Calculated properties

Q: What does DFT (LDA) give for a (100)-oriented surface of orthorhombic TaMn intermetallic in Cmmm, orthorhombic (11.1 Å thin film)?
A: The total magnetic moment per atom is 0.66 μB per atom.

Q: What does PW91 give for a neutral oxygen-site vacancy (next to 1 V) in tetragonal vanadium niobium molybdenum oxide VNbMo2O10 in P4mm, tetragonal (28-atom supercell, referenced to the pure elements) (remark: doubtful: it includes the strain energy of another functional's geometry)?
A: The E_form is 2.93 eV.

Q: What does DFT-PBE give for germanium substituting for aluminum (next to 9 Al and 3 Ti) in rhombohedral TiMoAl10 intermetallic in R-3, rhombohedral (1 of 40 replaced)?
A: The electronic density of states near the Fermi level (within about 0.4 eV) is 0.385 states/eV per atom.

Task: estimate the DFT-PBE result for rhombohedral indium aluminum gallium oxide InAl2GaO6 in R3, rhombohedral.
Answer: Debye temperature from elastic wave velocities 655.9 K

Task: estimate the r2SCAN+D3(BJ) result for a neutral tin-site vacancy (next to 6 S) in trigonal Sn2S3Te in P3m1, trigonal (supercell size: 24 atoms) (remark: doubtful: the cell, or its vacuum, may be too small for this result).
Answer: average outward breathing displacement of the defect's nearest neighbours 0.005 Å and largest atomic shift in the host crystal 1.746 Å

Q: What does PBE+D3(BJ) give for trigonal In4TeSeS2 in P3m1, trigonal?
A: The lattice constant a is 4.031 Å and the c lattice constant is 16.70 Å.

Q: What does PBE+D3(BJ) give for a free-standing 2D crystal of monoclinic Sn2GeS2Se4 in Cm, monoclinic (2-layer slab)?
A: The average distance from each atom to its closest neighbor is 2.584 Å, the thickness between the outermost atoms is 9.102 Å and the average interlayer spacing is 5.896 Å.

Q: What does PET-OMAD-S (machine-learned potential) give for monoclinic Tl3AsSeS2 in Cm, monoclinic (remark: doubtful: the cell and its end members may not have kept one structure)?
A: The mixing energy relative to Tl3AsSe3 and Tl3AsS3 in the R3m structure is -1.118 meV/atom.